Task: estimate the HSE06 on r2SCAN geometries result for an O atom (bonded to 2 Ga and 1 Zn; 3.21 Å from the defect) at interstitial H (charge -1; as H on metal; nearest metals Ga at 1.6 Å, Zn at 1.8 Å, Zn at 2.5 Å, Ga at 2.6 Å and Zn at 2.7 Å) in amorphous InGaZnO4 (cooled at 3 K/ps) (remark: such values missed their lab check; a learned potential made the glass; usually not the lowest form at this charge).
Answer: quadrupole coupling C_Q of ¹⁷O 5.84 MHz